a (100) superlattice of rutile TiO2 and GeO2, 3 and 3 cation planes in turn, stress-free / r²SCAN+rVV10 (remark: not checked against measurements) / energy relative to 0.5 rutile TiO2 + 0.5 rutile GeO2 13.6 meV per formula unit